HSE06 with spin–orbit coupling predicts that the junction between In0.25Al0.5Ga0.25As0.625Sb0.375 and AlSb0.625As0.375, pseudomorphic on In0.875Al0.125P(001) has a conduction-band offset (AlSb0.625As0.375 minus In0.25Al0.5Ga0.25As0.625Sb0.375) of 0.023 eV, a valence-band offset (In0.25Al0.5Ga0.25As0.625Sb0.375 minus AlSb0.625As0.375) of 0.062 eV, a calculated bandgap of In0.25Al0.5Ga0.25As0.625Sb0.375 of 1.240 eV and a calculated bandgap of AlSb0.625As0.375 of 1.325 eV. HSE06 with spin–orbit coupling gives the junction between Ga0.6875In0.3125Sb and In0.25Ga0.75As0.25Sb0.75, pseudomorphic on InAs(110) a conduction-band offset (In0.25Ga0.75As0.25Sb0.75 minus Ga0.6875In0.3125Sb) of -0.258 eV, a valence-band offset (Ga0.6875In0.3125Sb minus In0.25Ga0.75As0.25Sb0.75) of 0.213 eV, a calculated bandgap of Ga0.6875In0.3125Sb of 0.415 eV and a calculated bandgap of In0.25Ga0.75As0.25Sb0.75 of 0.370 eV. HSE06 with spin–orbit coupling predicts that the junction between In0.1875Al0.8125As0.125Sb0.875 and InAs, pseudomorphic on InAs(001) has a conduction-band offset (InAs minus In0.1875Al0.8125As0.125Sb0.875) of -1.366 eV, a valence-band offset (In0.1875Al0.8125As0.125Sb0.875 minus InAs) of 0.293 eV, a calculated bandgap of In0.1875Al0.8125As0.125Sb0.875 of 1.372 eV and a calculated bandgap of InAs of 0.300 eV. a dielectric-dependent hybrid with spin–orbit coupling predicts that the junction between KNbO3 and Pb0.5Ca0.5ZrO3, pseudomorphic on SrZr0.75Sn0.25O3(001) (remark: this method failed a lab check: barrier for electrons) has a conduction-band offset (Pb0.5Ca0.5ZrO3 minus KNbO3) of 2.243 eV. a dielectric-dependent hybrid with spin–orbit coupling gives the junction between SrHfO3 and BaTi0.5Hf0.5O3, pseudomorphic on SrHfO3(001) (remark: this method failed a lab check: barrier for electrons) a conduction-band offset (BaTi0.5Hf0.5O3 minus SrHfO3) of -1.762 eV. HSE06 with spin–orbit coupling gives the junction between In0.1875Ga0.8125As0.4375P0.5625 and In0.4375Ga0.5625As0.25P0.75, pseudomorphic on GaAs(001) a conduction-band offset (In0.4375Ga0.5625As0.25P0.75 minus In0.1875Ga0.8125As0.4375P0.5625) of -0.081 eV, a valence-band offset (In0.1875Ga0.8125As0.4375P0.5625 minus In0.4375Ga0.5625As0.25P0.75) of 0.079 eV, a calculated bandgap of In0.1875Ga0.8125As0.4375P0.5625 of 1.650 eV and a calculated bandgap of In0.4375Ga0.5625As0.25P0.75 of 1.648 eV. HSE06 with spin–orbit coupling predicts that the junction between GaSb0.8125As0.1875 and Ga0.4375In0.5625As, pseudomorphic on InP(001) has a conduction-band offset (Ga0.4375In0.5625As minus GaSb0.8125As0.1875) of -0.696 eV, a valence-band offset (GaSb0.8125As0.1875 minus Ga0.4375In0.5625As) of 0.667 eV, a calculated bandgap of GaSb0.8125As0.1875 of 0.630 eV and a calculated bandgap of Ga0.4375In0.5625As of 0.601 eV. a dielectric-dependent hybrid with spin–orbit coupling predicts that the junction between β-Al1.25In0.25Ga0.5O3 and β-Ga2O3, pseudomorphic on β-Ga2O3(010) has a conduction-band offset (β-Ga2O3 minus β-Al1.25In0.25Ga0.5O3) of -0.751 eV, a calculated bandgap of β-Al1.25In0.25Ga0.5O3 of 5.919 eV and a calculated bandgap of β-Ga2O3 of 5.041 eV. HSE06 with spin–orbit coupling gives the junction between Hg0.6875Cd0.3125S0.0625Se0.9375 and Zn0.25Cd0.75Se0.875Te0.125, pseudomorphic on CdSe0.6875Te0.3125(001) a conduction-band offset (Zn0.25Cd0.75Se0.875Te0.125 minus Hg0.6875Cd0.3125S0.0625Se0.9375) of 0.901 eV, a valence-band offset (Hg0.6875Cd0.3125S0.0625Se0.9375 minus Zn0.25Cd0.75Se0.875Te0.125) of 0.174 eV, a calculated bandgap of Hg0.6875Cd0.3125S0.0625Se0.9375 of 0.159 eV and a calculated bandgap of Zn0.25Cd0.75Se0.875Te0.125 of 1.234 eV. HSE06 with spin–orbit coupling predicts that In0.75Ga0.25As0.625P0.375/In0.9375Ga0.0625As0.25P0.75 on InP(001) has a conduction-band offset (In0.9375Ga0.0625As0.25P0.75 minus In0.75Ga0.25As0.625P0.375) of 0.135 eV, a valence-band offset (In0.75Ga0.25As0.625P0.375 minus In0.9375Ga0.0625As0.25P0.75) of 0.158 eV, a calculated bandgap of In0.75Ga0.25As0.625P0.375 of 0.820 eV and a calculated bandgap of In0.9375Ga0.0625As0.25P0.75 of 1.113 eV. HSE06 with spin–orbit coupling gives In0.5Ga0.5As0.5625Sb0.4375/In0.0625Ga0.9375Sb on GaSb(001) a conduction-band offset (In0.0625Ga0.9375Sb minus In0.5Ga0.5As0.5625Sb0.4375) of 0.523 eV, a valence-band offset (In0.5Ga0.5As0.5625Sb0.4375 minus In0.0625Ga0.9375Sb) of -0.264 eV, a calculated bandgap of In0.5Ga0.5As0.5625Sb0.4375 of 0.241 eV and a calculated bandgap of In0.0625Ga0.9375Sb of 0.499 eV. HSE06 with spin–orbit coupling predicts that the junction between In0.375Ga0.625As0.6875Sb0.3125 and In0.5Al0.5As0.9375Sb0.0625, pseudomorphic on InP(110) has a conduction-band offset (In0.5Al0.5As0.9375Sb0.0625 minus In0.375Ga0.625As0.6875Sb0.3125) of 0.288 eV, a valence-band offset (In0.375Ga0.625As0.6875Sb0.3125 minus In0.5Al0.5As0.9375Sb0.0625) of 0.553 eV, a calculated bandgap of In0.375Ga0.625As0.6875Sb0.3125 of 0.422 eV and a calculated bandgap of In0.5Al0.5As0.9375Sb0.0625 of 1.263 eV. HSE06 with spin–orbit coupling predicts that the junction between Ge and AlAs0.5P0.4375Sb0.0625, pseudomorphic on GaAs(110) (remark: this method failed a lab check: barrier for electrons) has a conduction-band offset (AlAs0.5P0.4375Sb0.0625 minus Ge) of -0.134 eV. HSE06 with spin–orbit coupling gives In0.3125Al0.375Ga0.3125As/Al0.125Ga0.875As0.375Sb0.625 on InP(001) a conduction-band offset (Al0.125Ga0.875As0.375Sb0.625 minus In0.3125Al0.375Ga0.3125As) of 0.270 eV, a valence-band offset (In0.3125Al0.375Ga0.3125As minus Al0.125Ga0.875As0.375Sb0.625) of -0.626 eV, a calculated bandgap of In0.3125Al0.375Ga0.3125As of 1.184 eV and a calculated bandgap of Al0.125Ga0.875As0.375Sb0.625 of 0.828 eV. HSE06 with spin–orbit coupling gives the junction between ZnSe and Zn0.125Cd0.25Mg0.625S, pseudomorphic on ZnSe(001) a conduction-band offset (Zn0.125Cd0.25Mg0.625S minus ZnSe) of 0.071 eV, a valence-band offset (ZnSe minus Zn0.125Cd0.25Mg0.625S) of 1.163 eV, a calculated bandgap of ZnSe of 2.323 eV and a calculated bandgap of Zn0.125Cd0.25Mg0.625S of 3.558 eV. HSE06 with spin–orbit coupling gives the junction between AlSb0.5625As0.4375 and Al0.1875Ga0.8125As0.5625Sb0.4375, pseudomorphic on AlSb0.5625As0.4375(001) a conduction-band offset (Al0.1875Ga0.8125As0.5625Sb0.4375 minus AlSb0.5625As0.4375) of -0.339 eV, a valence-band offset (AlSb0.5625As0.4375 minus Al0.1875Ga0.8125As0.5625Sb0.4375) of -0.364 eV, a calculated bandgap of AlSb0.5625As0.4375 of 1.515 eV and a calculated bandgap of Al0.1875Ga0.8125As0.5625Sb0.4375 of 0.813 eV.